{"formula": "TlAgHgSe3", "sg": "Cm", "case": "(112) surface", "xc": "r²SCAN+rVV10", "surface energy [J/m2]": 0.37}
{"formula": "(113)-oriented orthorhombic SrTi2O5 surface", "sg": "No. 63", "xc": "DFT-r2SCAN", "surface energy [J/m2]": 0.79}
{"formula": "(102)-oriented tetragonal Cu2BeGeSe4 surface", "sg": "No. 121", "xc": "DFT-r2SCAN", "surface energy [J/m2]": 0.47}
{"formula": "(11-1)-oriented monoclinic ScAl3N4 surface", "sg": "No. 8", "xc": "DFT-r2SCAN", "surface energy [J/m2]": 1.91}